formula, space group, case, functional, density of states within about 0.4 eV of the Fermi energy [states/eV per atom]
β1-trinickel silicide, -, -, DFT (r2SCAN), 0.608
TiO, P-62m, "Rh substituting for Ti (3-fold site), 1 in 18", DFT (r2SCAN), 0.245
Ti10CuSb5, C2, "neutral H interstitial, 32-atom cell", r2SCAN+D3(BJ)-ATM, 0.802
silver indium selenide, "R-3m, No. 166", -, TM, 0.310